DFT results

Compound, Symmetry, Functional, Lowest optical phonon at the zone centre (negative if imaginary) [cm⁻¹]
Sc3GeN, "Pm-3m, cubic", N12, 141.1
Au-Ag-Bi compound Au2Ag6Bi, "Immm, orthorhombic", DFT-PBEsol, 41.43